Computed values

the W-containing Σ7 (0001) CSL twist boundary in hcp Ru (taking the place of ruthenium atoms, 2.26 solute atoms per square nanometre) was studied in r2SCAN, where its closest W-Ru approach equals 2.64 angstrom, its W solute Bader net charge equals 0.85 e and its extra boundary-normal displacement of the grains compared with the clean boundary (positive = expansion) equals 0.03 angstrom.

Within r2SCAN, a CsCl-type RuAl bicrystal with W-for-Al substitution at its Σ5 (310)[001] symmetric tilt boundary (segregant areal density 1.18 nm^-2) (remark: the solute's site lies off the boundary plane) is found to have a closest W-Ru approach of 2.54 angstrom, a closest W-Al approach of 2.86 angstrom, a W solute Bader net charge of 0.88 e and an extra boundary-normal displacement of the grains compared with the clean boundary (positive = expansion) of 0.04 angstrom.